the gas-phase protolysis Hf(OH)3Cl + H2O → Hf(OH)4 + HCl was studied in ωB97M-V//ωB97X-D3(BJ), where its Eckart tunneling factor at the highest transition state (100 °C) equals 1, its Eckart tunneling factor at the highest transition state (200 °C) equals 1, its Eckart tunneling factor at the highest transition state (300 °C) equals 1 and its Eckart tunneling factor at the highest transition state (400 °C) equals 1.
the gas-phase oxidative addition Ir(EtCp)(CO) + CH4 → IrH(EtCp)(CH3)(CO) was studied in ωB97M-V//ωB97X-D3(BJ), where its Eckart tunneling factor at the highest transition state (100 °C, triplet path) equals 1.8, its Eckart tunneling factor at the highest transition state (200 °C, triplet path) equals 1.4, its Eckart tunneling factor at the highest transition state (300 °C, triplet path) equals 1.3 and its Eckart tunneling factor at the highest transition state (400 °C, triplet path) equals 1.2.
Within ωB97M-V//ωB97X-D3(BJ), the abstraction Sn(CH3)4(g) + O(g) → Sn(CH2)(CH3)3(g) + OH(g) is found to have a Eckart tunneling factor at the highest transition state (100 °C) of 3.9, a Eckart tunneling factor at the highest transition state (200 °C) of 2.4, a Eckart tunneling factor at the highest transition state (300 °C) of 1.9 and a Eckart tunneling factor at the highest transition state (400 °C) of 1.6.
Within ωB97M-V//ωB97X-D3(BJ), the gas-phase formation of AlH2Cl and SiH3Cl from AlHCl2 and SiH4 via ligand exchange is found to have a Eckart tunneling factor at the highest transition state (100 °C) of 1, a Eckart tunneling factor at the highest transition state (200 °C) of 1, a Eckart tunneling factor at the highest transition state (300 °C) of 1 and a Eckart tunneling factor at the highest transition state (400 °C) of 1.
Within ωB97M-V//ωB97X-D3(BJ), the oxidative addition reaction Rh(Me-amd)(CO)(g) + H2S(g) → RhH(Me-amd)(SH)(CO)(g) (Me-amd: N,N'-dimethylacetamidinate) is found to have a Eckart tunneling factor at the highest transition state (100 °C) of 1, a Eckart tunneling factor at the highest transition state (200 °C) of 1, a Eckart tunneling factor at the highest transition state (300 °C) of 1 and a Eckart tunneling factor at the highest transition state (400 °C) of 1.
Within ωB97M-V//ωB97X-D3(BJ), the gas-phase silylation YCp3 + SiH4 → Y(SiH3)Cp2 + CpH is found to have a Eckart tunneling factor at the highest transition state (100 °C) of 1, a Eckart tunneling factor at the highest transition state (200 °C) of 1, a Eckart tunneling factor at the highest transition state (300 °C) of 1 and a Eckart tunneling factor at the highest transition state (400 °C) of 1.
the gas-phase protolysis B(CH3)3 + CH3SH → B(CH3)2(SCH3) + CH4 was studied in ωB97M-V//ωB97X-D3(BJ), where its Eckart tunneling factor at the highest transition state (100 °C) equals 2.3, its Eckart tunneling factor at the highest transition state (200 °C) equals 1.6, its Eckart tunneling factor at the highest transition state (300 °C) equals 1.4 and its Eckart tunneling factor at the highest transition state (400 °C) equals 1.3.
Within ωB97M-V//ωB97X-D3(BJ), the gas-phase reaction Cu(acac)2 + SiHCl3 → Cu(SiCl3)(acac) + Hacac (Hacac: acetylacetone (enol), acac: acetylacetonate) is found to have a Eckart tunneling factor at the highest transition state (100 °C) of 3.3, a Eckart tunneling factor at the highest transition state (200 °C) of 2.1, a Eckart tunneling factor at the highest transition state (300 °C) of 1.6 and a Eckart tunneling factor at the highest transition state (400 °C) of 1.4.